Computed values

KAu3Ga4 (space group P4/mmm) by r2SCAN+rVV10 => G-modulus 15 GPa, tensile modulus 43 GPa
ErBiO₃ (space group R3c, #161), temperature: 300 by HSE06 => phonon thermal conductivity in the direction of highest conductivity at room temperature from HSE06 Boltzmann transport calculations 4.67 W/(m·K), average isotopically pure lattice thermal conductivity at room temperature (BTE, HSE06) 4.58 W/(m·K), four-phonon scattering rate normalized to the total rate for heat-carrying phonons at room temperature (BTE at the HSE06 level) 11.3 %, cutoff MFP giving half of the total lattice thermal conductivity at room temperature by the BTE with the HSE06 hybrid functional 59.1 nm, BTE-calculated a-axis lattice thermal conductivity κL at room temperature at the HSE06 level 4.67 W/(m·K), lattice thermal conductivity along the b axis at room temperature from the Boltzmann transport equation with HSE06 4.67 W/(m·K)
zircon-type tantalum borate by MPB, on r2SCAN with the gap of HSE06 => minimum pitch between two waveguides at 633 nm 976 nm
CsRh₂As₂ (space group I4/mmm, #139) by rev-vdW-DF2 => ΔHf -0.6 eV atom⁻¹